DFT results

Crystal; Symmetry; System; experiment; Theory; Remark; Result
TaNbSe; P4mm; fixed TaNbS cell; -; N12-SX; -; density of states within about 0.2 eV of the Fermi level 0.351 states/eV per atom
RhCoAl2; Fm-3m; -; -; DFT-PBEsol; -; volume 12.3 Å³ per atom
AgBiOSe; P4/nmm; -; -; SevenNet-l3i5 (machine-learned potential); -; volume 19.5 Å³ per atom
WN; P63mc; -; WN (δ, WC-type, P-6m2): formation enthalpy = -24.5 kJ/mol (298 K); SCAN; doubtful: it includes the strain energy of another functional's geometry; formation energy -0.03 eV per atom
Sc6InBAl4N12; Cm; -; -; DFT-PBEsol; -; calculated band gap 2.09 eV
Y3PbC; Pm-3m; biaxial ε∥ = -1.6%, (110) plane; -; TM; -; volume 22.7 Å³ per atom
TlMgSbBr6; P-31m; -; -; DFT-PBEsol; doubtful: it relaxed to a cell whose proportions differ from the given one's by over 8%; "longitudinal speed of sound in a polycrystal 1.795 km/s; transverse speed of sound in a polycrystal 0.920 km/s; elastic Debye temperature 94.21 K"
HfTiVSe6; Cm; -3% uniaxial strain along [010]; -; HSE06+D3(BJ); -; largest spin moment on one atom 1.723 μB